Simulation summary

rhombohedral ZnCl₂ (R-3m) (on the lattice of MnCl2) was studied in LDA+U, where its direction-averaged hole mass m_h (harmonic mean) equals 1.678 m₀. Within SCAN, RuTl3 (P42/mnm) is found to have a direction-averaged hole mass m_h (harmonic mean) of 0.179 m₀. monoclinic TiGe₃O₈ (C2/m) (+1% biaxial strain in the (010) plane) was studied in r2SCAN+rVV10, where its direction-averaged hole mass m_h (harmonic mean) equals 1.485 m₀. hexagonal ZnTe (P6₂22) was studied in AM05, where its direction-averaged hole mass m_h (harmonic mean) equals 0.113 m₀. When ZnTe (zinc blende, F-43m) is measured, the hole mass is 0.6 m_e (single value). Within GLLB-SC, tetragonal TiBaO₃ (-1.5% uniaxial strain along [001]) (remark: doubtful) is found to have a direction-averaged hole mass m_h (harmonic mean) of 1.405 m₀. orthorhombic In₂O₃ (Pbcn) (-1.5% biaxial strain in the (100) plane, other dimensions held) was studied in DFT-PBE (remark: doubtful), where its direction-averaged hole mass m_h (harmonic mean) equals 2.144 m₀ and its E_strained − E_unstrained equals 7.275 meV per atom. Within DFT-PBE, tetragonal TaSbO₅ (I4mm) (at 2.5 GPa) (remark: doubtful) is found to have a direction-averaged hole mass m_h (harmonic mean) of 1.535 m₀. rhombohedral TiZrMn₂O₆ (R3) (+1% uniaxial strain along [1-100]) was studied in DFT-PBEsol (remark: doubtful), where its direction-averaged hole mass m_h (harmonic mean) equals 5.952 m₀. Within DFT-PBEsol, an isolated sheet of Mo₂S₃Se (+0.75% uniaxial strain along a shortest lattice vector) is found to have a direction-averaged hole mass m_h (harmonic mean) of 0.597 m₀, an E_strained − E_unstrained of 0.541 meV per atom and a uniaxial stress (tension positive) of 0.930 N/m. Within DFT-r2SCAN, monoclinic TiMgO₃ (C2/m) is found to have a direction-averaged hole mass m_h (harmonic mean) of 2.245 m₀. hexagonal AgLa₃GeS₇ (P6₃) (+2% biaxial strain in the (0001) plane) was studied in DFT-PBE, where its direction-averaged hole mass m_h (harmonic mean) equals 1.223 m₀, its E_strained − E_unstrained equals 5.326 meV per atom and its half-trace of the in-plane stress tensor (compression negative) equals 1.854 GPa. Within DFT-PBEsol, tetragonal Li₅Cl₄Br (I4/mmm) (at 16 GPa) is found to have a direction-averaged hole mass m_h (harmonic mean) of 0.711 m₀. Within DFT-PBEsol, InAlO3 (R32) (remark: doubtful) is found to have a direction-averaged hole mass m_h (harmonic mean) of 1.709 m₀. α-cristobalite-like CO₂ (P4₁2₁2) (-3.6% biaxial strain in the (001) plane) was studied in PBEsol+D3, where its direction-averaged hole mass m_h (harmonic mean) equals 1.386 m₀. monoclinic Sn₃Ge₃N₈ (Pm) was studied in DFT-PBE (remark: doubtful), where its direction-averaged hole mass m_h (harmonic mean) equals 1.633 m₀. tetragonal ZnSn₂CdO₄ (P4mm) (at 6 GPa) was studied in DFT (LDA), where its direction-averaged hole mass m_h (harmonic mean) equals 0.976 m₀. triclinic SnK₂Se₃ (P-1) was studied in DFT-PBEsol, where its direction-averaged hole mass m_h (harmonic mean) equals 0.778 m₀. Na2O (Pnma) was studied in DFT-PBE (remark: doubtful), where its direction-averaged hole mass m_h (harmonic mean) equals 1.047 m₀. rhombohedral GeSi₇C₈ (R3m) (-2% uniaxial strain along [0001]) was studied in GFN1-xTB (tight binding), where its direction-averaged hole mass m_h (harmonic mean) equals 0.779 m₀. Within DFT-PBEsol, rhombohedral GaIn₂Sc₂N₅ (R3m) is found to have a direction-averaged hole mass m_h (harmonic mean) of 0.446 m₀. Within WC, 6H-SiC (+3% biaxial strain in the (0001) plane) is found to have a direction-averaged hole mass m_h (harmonic mean) of 0.513 m₀. Measurements on unstrained SiC (6H, P63mc) find a hole mass of 1 m_e (single overall value). tetragonal SnTiBa₂O₆ (P4/mmm) (-1% uniaxial strain along [001]) was studied in r2SCAN+rVV10 (remark: doubtful), where its direction-averaged hole mass m_h (harmonic mean) equals 1.150 m₀. rhombohedral AlB₄N₅ (R3m) was studied in GFN1-xTB (tight binding), where its direction-averaged hole mass m_h (harmonic mean) equals 2.795 m₀, its G_Hill equals 211.1 GPa, its polycrystalline Young's modulus (Hill) equals 510.3 GPa, its elastic stiffness constant C11 equals 613.1 GPa and its elastic stiffness constant C12 equals 134.9 GPa. GaAlB2N4 (Pm) was studied in DFT-r2SCAN, where its direction-averaged hole mass m_h (harmonic mean) equals 0.793 m₀.